DFT results

formula	space group	system	theory	remark	result
Sr$_2$O(SO$_4$)	C2/m, #12	-	r²SCAN	has imaginary modes; without LO-TO splitting	highest zone-center phonon 1155 cm-1
Tl$_2$GeS$_3$	P$\bar{1}$, #2	free holes	r2SCAN + spin-orbit coupling	-	highest power factor over relaxation time (300 K) 12 ×10¹⁰ W/(m K² s); highest power factor over relaxation time (600 K) 30 ×10¹⁰ W/(m K² s); highest power factor over relaxation time (900 K) 44 ×10¹⁰ W/(m K² s)
MnSn$_2$Te$_4$	C2/m, #12	-	r2SCAN+rVV10	-	rms displacement at 298 K (Mn, a) 0.121 Å; rms displacement at 298 K (Mn, b) 0.120 Å; rms displacement at 298 K (Mn, c) 0.157 Å; rms displacement at 298 K (Sn, a) 0.138 Å; rms displacement at 298 K (Sn, b) 0.133 Å; rms displacement at 298 K (Sn, c) 0.128 Å
AlSiAsSe	P3m1	at 600 K	r2SCAN+rVV10	-	frequency below which heat is carried in 100 nm grains (50%) 86 cm-1; frequency below which heat is carried in 100 nm grains (90%) 136 cm-1